an NbOI2-type monolayer of NbOI2 (at +2% strain along the metal-oxygen chain axis with the other axis held, uniform polarization reversal at fixed lattice, s is the path length over all atoms) was studied in r2SCAN+rVV10 (remark: not checked against measurements), where its polar displacement of the metals along the metal-oxygen chain axis at s = 0.06 Å equals 0.17 Å, its polar displacement of the metals along the metal-oxygen chain axis at s = 0.12 Å equals 0.14 Å, its polar displacement of the metals along the metal-oxygen chain axis at s = 0.2 Å equals 0.09 Å, its polar displacement of the metals along the metal-oxygen chain axis at s = 0.3 Å equals 0.02 Å and its polar displacement of the metals along the metal-oxygen chain axis at s = 0.38 Å equals 0.00 Å.